SnReTe4 (P-6m2) | PET-OMat-S (machine-learned potential) (remark: doubtful: it includes the strain energy of another functional's geometry) | energy of formation 0.14 eV/atom
cubic magnesium metastannate (MgSnO₃) (Pm-3m, no. 221) | PBE0@PBE | computed smallest direct gap 4.135 eV
MoSeTe (C2/m) | HSE06@PBE | computed band gap 0.93 eV
trigonal NiAl₂ (P-3m1, no. 164), uniaxially strained by -2.4% along [0001], zero transverse strain | GGA-PBEsol | computed band gap 0.00 eV